Computed values

non-crystalline InGaZnO$_4$ formed by cooling at 270 kelvin per picosecond, In atom (bonded to 6 O; 2.65 Å from the defect) at interstitial H (charge +1; as a hydroxyl; nearest metals Zn at 2.6 Å, In at 2.6 Å, In at 2.7 Å, Ga at 3.4 Å and Ga at 3.4 Å) by r2SCAN (remark: not checked against measurements; a learned potential made the glass; without the cell's charged background, about 0.2 eV higher per unit of positive charge; with the core hole its sign may differ) => initial-state In 1s core-level binding energy shift relative to the In average in the defect-free film -0.21 eV, initial-state In 1s core-level binding energy shift relative to the same atom in the defect-free structure 0.24 eV
a-InGaZnO (In:Ga:Zn = 10:1:1), In atom (bonded to 5 O and 1 H; to 6 O without the defect; 2.21 Å from the defect) at an O vacancy holding one H (charge -1; as H on metal; the missing O was bonded to 4 In; nearest metals In at 2.2 Å, In at 2.2 Å, In at 2.2 Å, In at 2.3 Å and In at 3.6 Å) by r2SCAN (remark: not checked against measurements; a learned potential made the glass; it may ionize in a larger cell; metals trap two of the electrons, and in HSE06 such forms are almost never as stable as charge +1; without the cell's charged background, about 0.2 eV higher per unit of positive charge; with the core hole its sign may differ) => initial-state In 1s core-level binding energy shift relative to the In average in the defect-free film 0.14 eV, initial-state In 1s core-level binding energy shift relative to the same atom in the defect-free structure 0.28 eV
a-InGaZnO (In:Ga:Zn = 4:2:3), In atom (bonded to 5 O; 3.16 Å from the defect) at interstitial H (charge -1; as H on metal; nearest metals Zn at 1.8 Å, In at 1.9 Å, Zn at 3.0 Å, Zn at 3.1 Å and In at 3.2 Å) by r2SCAN (remark: not checked against measurements; a learned potential made the glass; usually not the lowest form at this charge; without the cell's charged background, about 0.2 eV higher per unit of positive charge; with the core hole its sign may differ) => initial-state In 1s core-level binding energy shift relative to the In average in the defect-free film -0.31 eV, initial-state In 1s core-level binding energy shift relative to the same atom in the defect-free structure -0.12 eV
non-crystalline In-Zn oxide of metal composition In:Zn = 1:2, In atom (bonded to 6 O; 2.72 Å from the defect) at interstitial H (charge +1; as a hydroxyl; nearest metals Zn at 2.5 Å, Zn at 2.5 Å, In at 2.7 Å, In at 2.9 Å and Zn at 3.1 Å) by r2SCAN (remark: not checked against measurements; a learned potential made the glass; includes a lasting rearrangement of the glass; without the cell's charged background, about 0.2 eV higher per unit of positive charge; with the core hole its sign may differ) => initial-state In 1s core-level binding energy shift relative to the In average in the defect-free film 0.27 eV, initial-state In 1s core-level binding energy shift relative to the same atom in the defect-free structure 0.17 eV
a-InGaZnO (In:Ga:Zn = 3:1:1), In atom (bonded to 5 O; 3.54 Å from the defect) at an O vacancy (charge +2; the missing O was bonded to 2 In and 2 Zn; nearest metals In at 2.2 Å, In at 2.3 Å, Zn at 2.4 Å, Zn at 2.8 Å and Zn at 3.0 Å) by r2SCAN (remark: not checked against measurements; a learned potential made the glass; without the cell's charged background, about 0.2 eV higher per unit of positive charge; with the core hole its sign may differ) => initial-state In 1s core-level binding energy shift relative to the In average in the defect-free film 0.17 eV, initial-state In 1s core-level binding energy shift relative to the same atom in the defect-free structure 0.20 eV
a-InGaZnO (In:Ga:Zn = 5:1:3), In atom (with a share of the trapped electrons; neighbours O at 2.15, 2.15, 2.22 and 2.28 Å; nearest metal Ga at 2.67 Å; 2.69 Å from the defect) at interstitial H (charge -1; as a hydroxyl; nearest metals Ga at 2.4 Å, In at 2.4 Å, In at 2.7 Å, Ga at 2.9 Å and In at 2.9 Å) by r2SCAN (remark: not checked against measurements; a learned potential made the glass; the structure isn't a minimum in HSE06; metals trap two of the electrons, and in HSE06 such forms are almost never as stable as charge +1; includes a lasting rearrangement of the glass; without the cell's charged background, about 0.2 eV higher per unit of positive charge; with the core hole its sign may differ) => initial-state In 1s core-level binding energy shift relative to the In average in the defect-free film 0.56 eV, initial-state In 1s core-level binding energy shift relative to the same atom in the defect-free structure 0.58 eV
non-crystalline In-Ga oxide of metal composition In:Ga = 3:1, In atom (bonded to 6 O; 2.66 Å from the defect) at an O vacancy holding two H (charge +2; as one H on metal and a hydroxyl; the missing O was bonded to 1 In and 2 Ga; nearest metals In at 1.8 Å, Ga at 1.8 Å, Ga at 2.7 Å, Ga at 2.9 Å and Ga at 3.5 Å) by r2SCAN (remark: not checked against measurements; a learned potential made the glass; without the cell's charged background, about 0.2 eV higher per unit of positive charge; with the core hole its sign may differ) => initial-state In 1s core-level binding energy shift relative to the In average in the defect-free film -0.10 eV, initial-state In 1s core-level binding energy shift relative to the same atom in the defect-free structure -0.16 eV
amorphous-phase In$_2$O$_3$, In atom (bonded to 5 O; 3.85 Å from the defect) at an O vacancy holding two H (charge +2; as one H on metal and a hydroxyl; the missing O was bonded to 4 In; nearest metals In at 2.0 Å, In at 2.3 Å, In at 2.4 Å, In at 3.0 Å and In at 3.7 Å) by r2SCAN (remark: not checked against measurements; a learned potential made the glass; without the cell's charged background, about 0.2 eV higher per unit of positive charge; with the core hole its sign may differ) => initial-state In 1s core-level binding energy shift relative to the In average in the defect-free film -0.21 eV, initial-state In 1s core-level binding energy shift relative to the same atom in the defect-free structure -0.02 eV